Computed values

Compound, Case, Method, Remark, "log10 of the net rate per site in s⁻¹ at 150 °C, for this reaction in the absence of competing ones", "log10 of the net rate per site in s⁻¹ at 250 °C, for this reaction in the absence of competing ones", "log10 of the net rate per site in s⁻¹ at 350 °C, for this reaction in the absence of competing ones"
amorphous HfO2 with 6.7 OH per 100 Å² of surface, "reaction O-H* + Ru(EtCp)2 → O-Ru(EtCp)* + EtCpH (Ru(EtCp)2 = bis(ethylcyclopentadienyl)ruthenium) at a full inhibitor layer of aniline (bound by aniline + OH* → C6H6N* + H2O; 4.2 per nm²), cell footprint 1.19 nm², gas pressure set to 10 Pa", transition-state theory on r2SCAN+rVV10, "not checked against measurements; from a constrained structure, not a true saddle; one patch of a glass that a learned potential made; the final products' energy is unknown; with estimated vibrations", -57.7, -47.1, -39.8
amorphous Si3N4 with 4.3 NH2 and 4.3 NH per nm², "reaction [C2H3O2]* + Ru(EtCp)(dmpd) → dmpd* + [C2H3O2]Ru(EtCp) (Ru(EtCp)(dmpd) = (2,4-dimethylpentadienyl)(ethylcyclopentadienyl)ruthenium) at a full inhibitor layer of acetic acid (bound by AcOH + NH2* → C2H3O2* + NH3; 4.3 per nm²), 1.16 nm² cell, gas at 10 Pa", transition-state theory on optB88-vdW//r2SCAN+rVV10, "not checked against measurements; from a constrained structure, not a true saddle; its edge-sharing tetrahedra may be unusually reactive; one patch of a glass that a learned potential made; the final products' energy is unknown; the slab has a lower form; with estimated vibrations", -54.6, -44.3, -37.3